Simulation summary

- Fr₂KMnO₄ [P2₁/m, monoclinic]: r2SCAN+U density 5.65 g/cc, E_compound − E_competing phases -15 meV atom⁻¹
- SbSeI [Pnma]: r2SCAN+D4 density 5.58 g/cc, E_compound − E_competing phases -37 meV atom⁻¹ [measured: density 5.88 g/cm³ (298 K, X-ray)]
- Pa₂Os₂Ir₄B [I4/mmm, tetragonal]: r2SCAN density 19.08 g/cc, atomization energy per atom 7.80 eV atom⁻¹, density of states at the Fermi level 0.454 per eV per atom
- CaTa₂O₆ [P2/c, monoclinic]: r2SCAN density 7.07 g/cc, atomization energy per atom 7.15 eV atom⁻¹
- α-CaAlF₅ [C2/c, monoclinic]: PBE density 2.82 g/cc, E_compound − E_competing phases -10 meV atom⁻¹, atomization energy per atom 5.30 eV atom⁻¹
- Sr₂MnTcO₆ [R-3, rhombohedral]: r2SCAN density 6.06 g/cc, E_compound − E_competing phases 22 meV atom⁻¹, atomization energy per atom 5.52 eV atom⁻¹, density of states at the Fermi level 0.15 per eV per atom
- SiH3I [P21/c]: r2SCAN+rVV10 density 2.77 g/cc, E_compound − E_competing phases -17 meV atom⁻¹, atomization energy per atom 2.78 eV atom⁻¹
- T′-La2PdO4 [I4/mmm]: r2SCAN density 7.16 g/cc, E_compound − E_competing phases 41 meV atom⁻¹, atomization energy per atom 6.15 eV atom⁻¹ [measured: density 7.177 g/cm³ (powder, X-ray)]
- Cs₄BaU₃O₁₂ [Im-3, cubic]: r2SCAN density 7.08 g/cc, E_compound − E_competing phases 35 meV atom⁻¹, atomization energy per atom 5.75 eV atom⁻¹
- scheelite-type BaWO4 [I41/a]: PBE density 6.14 g/cc, E_compound − E_competing phases -123 meV atom⁻¹, atomization energy per atom 6.48 eV atom⁻¹ [measured: density 6.4 g/cm³ (tetragonal)]
- V₅B₄S₄ [C2/m, monoclinic]: PBE density 4.72 g/cc, E_compound − E_competing phases 44 meV atom⁻¹, atomization energy per atom 5.79 eV atom⁻¹, density of states at the Fermi level 0.41 per eV per atom
- NbVF₆ [R-3, rhombohedral]: r2SCAN+U density 3.75 g/cc, E_compound − E_competing phases 112 meV atom⁻¹
- YbBeGe [P4/nmm, tetragonal]: r2SCAN density 7.96 g/cc, E_compound − E_competing phases 82 meV atom⁻¹, atomization energy per atom 3.74 eV atom⁻¹, density of states at the Fermi level 0.40 per eV per atom
- Na2LiAlH6 [P21/c]: PBEsol density 1.47 g/cc [measured: Na2LiAlH6 (Fm-3m): density 1.405 g/cm³]
- Mn₂Ge₂P [P-4c2, tetragonal]: PBE density 7.13 g/cc, E_compound − E_competing phases 144 meV atom⁻¹, atomization energy per atom 3.92 eV atom⁻¹, density of states at the Fermi level 0.60 per eV per atom
- TmCuW₂O₈ [P-1, triclinic]: r2SCAN density 8.03 g/cc, E_compound − E_competing phases 16 meV atom⁻¹
- Cs₂Mg₃Nb₂S₉ [P1, triclinic]: r2SCAN density 2.71 g/cc, E_compound − E_competing phases 86 meV atom⁻¹
- Sr₂CoRuO₆ [C2/m, monoclinic]: r2SCAN+U density 5.82 g/cc, E_compound − E_competing phases 12 meV atom⁻¹
- KMnP [P4/nmm, tetragonal]: r2SCAN+rVV10 density 3.11 g/cc, E_compound − E_competing phases -137 meV atom⁻¹, atomization energy per atom 3.34 eV atom⁻¹
- Sr3BiN [Pm-3m]: PBE density 5.58 g/cc, E_compound − E_competing phases -152 meV atom⁻¹, atomization energy per atom 3.40 eV atom⁻¹
- Cs₂Li₂Hg₃S₅ [Cm, monoclinic]: r2SCAN+rVV10 density 5.52 g/cc, E_compound − E_competing phases 71 meV atom⁻¹, atomization energy per atom 2.74 eV atom⁻¹
- Cs4CuO4 [P-1]: r2SCAN density 4.94 g/cc, E_compound − E_competing phases 63 meV atom⁻¹, atomization energy per atom 3.09 eV atom⁻¹
- SrPa₂O₆ [P-3m1, trigonal]: r2SCAN density 8.50 g/cc, atomization energy per atom 7.35 eV atom⁻¹
- LaWBO₆ [P2₁, monoclinic]: PBE density 6.03 g/cc, E_compound − E_competing phases 11 meV atom⁻¹, atomization energy per atom 6.87 eV atom⁻¹
- IrPTe [P2₁3, cubic]: r2SCAN+D4 density 10.56 g/cc, E_compound − E_competing phases -5 meV atom⁻¹
- FeTe [Amm2, orthorhombic]: r2SCAN+rVV10 density 7.38 g/cc, E_compound − E_competing phases 154 meV atom⁻¹, atomization energy per atom 3.66 eV atom⁻¹ [measured: FeTe (P4/nmm): density 6.8 g/cm³, cohesive energy 650 kJ/mol (heats of formation)]
- Rb₂PdSb₂ [Cmcm, orthorhombic]: r2SCAN+rVV10 density 4.99 g/cc, E_compound − E_competing phases -36 meV atom⁻¹, atomization energy per atom 2.91 eV atom⁻¹
- Li₃MoBr₆ [R32, rhombohedral]: r2SCAN+D4 density 4.21 g/cc
- Bi2Sn5I10 [P-3m1]: r2SCAN+rVV10 density 5.53 g/cc, E_compound − E_competing phases 13 meV atom⁻¹, atomization energy per atom 2.62 eV atom⁻¹
- TaW [Pnma, orthorhombic]: PBE density 17.79 g/cc, E_compound − E_competing phases -4 meV atom⁻¹, atomization energy per atom 8.33 eV atom⁻¹, density of states at the Fermi level 0.82 per eV per atom
- VWO₄ [P2₁2₁2, orthorhombic]: r2SCAN density 7.79 g/cc, atomization energy per atom 6.38 eV atom⁻¹, density of states at the Fermi level 0.11 per eV per atom
- CsAuI₂Cl [I4/mmm, tetragonal]: r2SCAN density 5.29 g/cc, E_compound − E_competing phases 3 meV atom⁻¹